Computed values

Task: estimate the RPBE ΔSCF on r2SCAN+rVV10 geometries result for a surface Rh atom (bonded to 9 Rh, and to P and Cl of the adsorbate; 0.2 Å above the adsorbate-free surface's top heavy atom) beside reacted PCl3 (split into P (on Rh) and 3 × Cl (on Rh)) on clean Rh(111) (coverage = 1.01/nm2) (remark: its lab check passed, but had no case like this; other products may be lower).
Answer: core-level Rh 3d5/2 binding energy (from the Fermi level, calibrated to one measured line) 306.98 eV and core-level Rh 3d5/2 binding-energy shift (relative to the substrate's own line) -0.24 eV